Calculated properties

Q: What does r²SCAN give for an O vacancy with added H near the interface of SiO2 on Si(001) (model 2) (0.8 Å into the Si from interface 1) (remark: one site in one model; shallow levels aren't counted; the passivant doesn't stay bonded at the defect; includes a wider rearrangement of the stack)?
A: The ground-state charge state in the p-type limit (EF at the Si VBM) is 1 e and the q at EF = E_CBM of Si is -1 e.

Task: estimate the r²SCAN result for an O atom (bonded to 2 In and 1 Ga; 2.93 Å from the defect) at an O vacancy (charge 0; the missing O was bonded to 2 Ga and 1 Zn; nearest metals Zn at 1.4 Å, Ga at 1.7 Å, Ga at 2.8 Å, Ga at 3.6 Å and In at 3.7 Å) in InGaZnO₄ (amorphous, low density, 5.24 g/cm³) (remark: such values missed their lab check; a learned potential made the glass; the sign means little, as η is near 1).
Answer: ¹⁷O C_Q -3.23 MHz and η (EFG) 0.97

Q: What does HISS give for As incorporated on the Si sublattice in α-quartz silica (N↑ − N↓ equivalent to 1 μB at q = 0 and 0 μB at q = -1) (remark: one charge is never the lowest (negative U); this method missed its lab check)?
A: The acceptor level (0/-) above Ev is 5.07 eV and the acceptor level (0/-) below Ec is 3.90 eV.

Task: estimate the scalar-relativistic ωB97M-V result for an isolated pair of neutral Re and Bi atoms (lowest electronic state found, relative to the separate atoms) (remark: not checked against measurements; lacks spin-orbit coupling, which matters here).
Answer: V(r = 2 Å) 3.346 eV, V(r = 2.2 Å) 0.082 eV and V(r = 2.4 Å) -0.976 eV

Task: estimate the ωB97M-V//ωB97X-D3(BJ) result for the gas-phase dissociative electron attachment e⁻ + SiHMeCl2 → SiHMeCl⁻ + Cl (remark: not checked against measurements).
Answer: thermochemical threshold at 0 K 3.20 eV

Task: estimate the r2SCAN molecular dynamics result for one impact of a neutral 50 eV Ar atom on bare Si(100)-p(2×2) surface with asymmetric dimers (incident at 55° from the normal, on a line that passes 0.80 Å from Si at the top and 1.31 Å from Si 1.4 Å below the top, slab at 0 K) (remark: one trajectory, not a mean).
Answer: kinetic energy of the atoms remaining in or on the target in the last MD frame (178 fs) 5.46 eV, ΔE_pot(t_end = 178 fs) 15.39 eV and energy dissipated by the damping representing the surrounding solid by the end of the 178 fs run 7.30 eV

Q: What does ωB97M-V/SMD//B3LYP-D4 with no outer waters give for the aqueous equilibrium [VO2(OH)2]⁻ + H2O2 ⇌ [VO(O2)(OH)2]⁻ + H2O (ligand, in any protonation state: peroxide) (remark: not checked against measurements, and ωB97M-V/SMD's mean absolute error on binding constants is 8.1 log units)?
A: The decimal logarithm of the equilibrium constant K at 25 °C is 4.3 and the ΔrG° at 25 °C is -24.8 kJ/mol.

Task: estimate the r²SCAN result for an O atom (bonded to 3 In and 1 Zn; 3.02 Å from the defect) at an O vacancy (charge 0; the missing O was bonded to 2 In and 1 Ga; nearest metals Ga at 1.6 Å, In at 1.9 Å, In at 2.6 Å, In at 3.5 Å and In at 3.7 Å) in amorphous In-Ga-Zn-O (In:Ga:Zn = 3:1:1) (remark: not checked against measurements; a learned potential made the glass; it may ionize in a larger cell; with the core hole its sign may differ).
Answer: ΔEB(O 1s, initial state) with respect to the pristine-film O average -0.44 eV and initial-state O 1s core-level binding energy shift relative to the same atom in the defect-free structure -0.04 eV

Q: What does HSE06 on r2SCAN geometries give for a Zn atom (with a share of the trapped electrons; neighbours O at 1.93, 1.95 and 2.02 Å; nearest metal In at 2.64 Å; 2.88 Å from the defect) at interstitial H (charge -1; as a hydroxyl; nearest metals Zn at 2.4 Å, Zn at 2.6 Å, Zn at 2.7 Å, Zn at 2.7 Å and Zn at 2.9 Å) in amorphous In-Zn oxide (In:Zn = 1:1) (remark: such values missed their lab check; a learned potential made the glass; it may ionize in a larger cell; metals trap two of the electrons, and in HSE06 such forms are almost never as stable as charge +1; includes a lasting rearrangement of the glass)?
A: The C_Q (e²qQ/h) of ⁶⁷Zn is 10.9 MHz and the η (EFG) is 0.24.

Q: What does r²SCAN give for wz-AlN:In,Y with 12.5% In and 12.5% Y as percentages of all cation sites (σ = 0, single SQS configuration, Al₃₆In₆Y₆N₄₈) (remark: the same calculation in HSE06 missed its lab check)?
A: The computed VBM–CBM gap (counting any defect levels) is 3.11 eV.

Q: What does scalar-relativistic r2SCAN give for an isolated system of one neutral boron atom and one neutral sulfur atom (b = 0 trajectory on the lowest electronic state found, as a function of relative translational energy) (remark: not checked against measurements)?
A: The distance of closest approach at 1 eV is 1.209 Å, the distance of closest approach at 3 eV is 1.172 Å, the distance of closest approach at 10 eV is 1.080 Å, the distance of closest approach at 30 eV is 0.929 Å, the distance of closest approach at 100 eV is 0.679 Å and the distance of closest approach at 300 eV is 0.4602 Å.

Q: What does GGA-PBEsol give for polar orthorhombic HfO₂ (space group Pca2₁) (coherently strained (101) film, 0% biaxial, single ferroelectric domain, 1-axis long, 3-axis parallel to the fluorite-referenced polarization) (remark: not checked against measurements)?
A: The C44 is 92 GPa, the C55 is 93 GPa and the C66 is 135 GPa.

Q: What does B2GP-PLYP-D3(BJ)//ωB97X-D3(BJ) give for dissociative ionization of gaseous RuOF into RuO + F⁺ + 2 e⁻ by electron impact (remark: not checked against measurements; a ground state's spin is unsure; spin-contaminated)?
A: The thermochemical threshold at 0 K is 22.03 eV.

Q: What does harmonic transition-state theory on optB88-vdW//rev-vdW-DF2 give for the reaction TiCpCl* → Ti(Cp)* + Cl* on Si-terminated C49-TiSi2(021) (axes a < c < b) (remark: the same calculation in rev-vdW-DF2 missed its lab check on barriers; the surface itself rearranges; the saddle has no imaginary mode on a rigid slab; the barrier may be far too high, as the path may not begin at the reactant's lowest pose)?
A: The log10 of the forward rate coefficient in s⁻¹ at 200 °C is 6.6, the log10 of the forward rate coefficient in s⁻¹ at 300 °C is 7.7 and the log10 of the forward rate coefficient in s⁻¹ at 400 °C is 8.5.

Q: What does r2SCAN+rVV10//rev-vdW-DF2 give for the elementary step PF₂* + * → PF* + F* on Mo₃Si(110) with Si termination (remark: not checked against measurements)?
A: The ΔEr (each adsorbed species calculated separately) is -0.57 eV.

Task: estimate the r2SCAN on PBEsol geometries result for vacancies created by randomly removing Pt atoms in trigonal Pt₂Al₃ in P3̄m1 (15% of Pt sites, equivalent to 6.0 per 100 total lattice sites).
Answer: approximate Al share of the projected DOS at the Fermi level 25 % and approximate Pt share of the projected DOS at the Fermi level 75 %